{"compound": "Mo(110), with half a layer of O in threefold hollows (2×1)", "system": "one impact of a neutral 25 eV Ar atom, incident along the normal, aimed at a point 0.1 Å from the middle of the widest gap between the top atoms, on a line that passes 1.57 Å from Mo 0.1 Å below the top and 1.60 Å from Mo 0.1 Å below the top, slab at 0 K, depths below the host's highest atom, negative above it", "method": "r2SCAN molecular dynamics", "remark": "one trajectory, not a mean", "projectile depth d(t = 35.7 fs) [angstrom]": -0.51, "projectile depth d(t = 68 fs) [angstrom]": -0.20, "projectile depth d(t = 119 fs) [angstrom]": -1.42, "projectile depth d(t = 137 fs) [angstrom]": -2.01, "projectile depth d(t = 155 fs) [angstrom]": -2.63, "projectile depth d(t = 191 fs) [angstrom]": -3.90}
{"compound": "bare GaAs (110) slab subjected to +1.5% in-plane strain", "system": "reaction PH3(g) → PH2* + H* (dissociative adsorption; PH2 goes to the Ga atom and H to the As atom) at two bonded surface atoms (bare Ga and bare As), 1.39 nm² cell", "method": "transition-state theory on ωB97M-V//r2SCAN+rVV10", "remark": "r2SCAN+rVV10 missed its lab check on barriers", "log10 of the reaction rate per free site in s⁻¹ from the gas at 1 Torr and 400 °C": -4.0, "log10 of the reaction rate per free site in s⁻¹ from the gas at 1 Torr and 550 °C": -2.7, "log10 of the reaction rate per free site in s⁻¹ from the gas at 1 Torr and 700 °C": -1.9, "log k (base 10, s⁻¹) referenced to the adsorbed state, T = 400 °C": 0.8, "log k (base 10, s⁻¹) referenced to the adsorbed state, T = 550 °C": 2.9, "log k (base 10, s⁻¹) referenced to the adsorbed state, T = 700 °C": 4.4}
{"compound": "bare zinc-blende ZnS(110)", "system": "C atom (bonded to 3 H and C) of intact adsorbed EtSH, coverage 0.82 per nm²", "method": "r2SCAN+rVV10", "carbon–hydrogen bond length [angstrom]": 1.09, "C–C bond length [angstrom]": 1.51, "z coordinate relative to the highest non-hydrogen atom of the slab without adsorbate [angstrom]": 3.4}
{"compound": "CH₂CC(O)O + O → CHCC(O)O + OH reaction with all species adsorbed on Ir(100)", "method": "harmonic transition-state theory on RPBE//rev-vdW-DF2", "log10 of the forward rate constant in site⁻¹ s⁻¹ at 200 °C and unit coverages": 0.4, "log10 of the forward rate constant in site⁻¹ s⁻¹ at 300 °C and unit coverages": 2.5, "log10 of the forward rate constant in site⁻¹ s⁻¹ at 400 °C and unit coverages": 4.0, "log10 of the site-normalized backward rate constant in s⁻¹ at unit coverages, 300 °C": 0.4}